Calculated properties

Calculations on an O vacancy in amorphous InGaZnO4 of low density (5.24 g/cm³) (168-atom sample no. 8, Fermi level at the conduction band minimum, against ½O2) with HSE06 (relaxed in HSE06) (remark: a learned potential made the glass; not checked against measurements; corrected for the glass's own relaxation) yield a minimum formation energy among the sites for charge 0 of 2.56 eV.